First-principles data

LDA + Landauer transport gives Ti segregated at the fcc Cu Σ5 (310)[001] symmetric tilt GB (substitutional at Cu site, 1.24 solute atoms/nm²) (remark: the same calculation in r2SCAN missed its lab check on pure metals' clean boundaries; may not be converged; its magnetic state is unsure) a RA_↑ of 0.612 fΩ m² and a RA_↓ of 0.612 fΩ m².